DFT results

According to HSE06 on r2SCAN geometries, an O atom (bonded to 2 In, 1 Ga and 1 Zn; to 2 In and 1 Ga without the defect; 3.84 Å from the defect) at an O vacancy (charge 0; the missing O was bonded to 1 In, 1 Ga and 2 Zn; nearest metals Ga at 1.7 Å, Zn at 2.0 Å, In at 2.4 Å, Zn at 2.5 Å and Ga at 3.2 Å) in amorphous mixed oxide of indium, gallium and zinc in the atomic proportions 3:2:1 (remark: such values missed their lab check; a learned potential made the glass) has a quadrupole coupling C_Q of ¹⁷O of -1.99 MHz. At the LAK on r2SCAN geometries level, an O atom (bonded to 3 Ga; 3.82 Å from the defect) at interstitial H (charge -1; as H on metal; nearest metals Ga at 1.9 Å, In at 1.9 Å, Ga at 3.0 Å, Ga at 3.2 Å and Ga at 3.5 Å) in amorphous In-Ga mixed oxide with a molar In-to-Ga ratio of 1:5 (remark: such values missed their lab check; a learned potential made the glass; usually not the lowest form at this charge) shows a quadrupole coupling C_Q of ¹⁷O of 4.60 MHz. At the r²SCAN level, an O atom (bonded to 3 Ga; 2.60 Å from the defect) at interstitial H (charge -1; as a hydroxyl; nearest metals Ga at 2.4 Å, Ga at 2.6 Å, In at 2.7 Å, Ga at 2.9 Å and In at 2.9 Å) in amorphous In-Ga mixed oxide with a molar In-to-Ga ratio of 1:2 (remark: such values missed their lab check; a learned potential made the glass; metals trap two of the electrons, and in HSE06 such forms are almost never as stable as charge +1; includes a lasting rearrangement of the glass) shows a quadrupole coupling C_Q of ¹⁷O of 6.07 MHz and a field-gradient asymmetry η of 0.19. According to HSE06 on r2SCAN geometries, an O atom (bonded to 3 In and 1 Zn at 1.91 to 2.33 Å) in amorphous In-Zn mixed oxide with a molar In-to-Zn ratio of 2:1 (defect-free, quenched sample 6) (remark: such values missed their lab check; a learned potential made the glass) has a quadrupole coupling C_Q of ¹⁷O of 3.07 MHz.